Calculated properties

bare Mo(110) versus amorphous SiO2 with 4.1 OH per nm², initial uptake of (diisopropylamino)silane after the inhibitor aniline (100 Pa; a layer with a one-molecule gap in each cell wherever it stays), precursor at 10 Pa by transition-state theory on rev-vdW-DF2//r2SCAN+rVV10 (no better than guessing on published processes) (remark: this method missed its lab check on sticking probabilities; first steps on ideal surfaces, not a film's selectivity; one patch of a glass that a learned potential made; the reference surface relaxed to a lower form; the slab has a lower form; this approach missed its lab check on selectivity; uptake on Mo(110) may be too high) => log10 of the uptake rate ratio of Mo(110) to SiO2 at 150 °C 0.1, log10 of the uptake rate ratio of Mo(110) to SiO2 at 250 °C 1.0, log10 of the uptake rate ratio of Mo(110) to SiO2 at 350 °C 1.9